Calculated properties

titanium molybdenum nitride TiMoN2 [P-6m2, No. 187], (11-20) surface, 5.7 Å film
functional: PBE
work function: 4.0 eV

(010) Co4SiGe3 surface [Cm, No. 8], 9.1 Å film
functional: r2SCAN
work function: 4.9 eV

WTiSi2 [P-6m2], (010) surface, 5.9 Å film
functional: LDA
work function: 3.8 eV

(001) monoclinic argentic oxide surface, 8.1 Å film
functional: r2SCAN
work function: 6.1 eV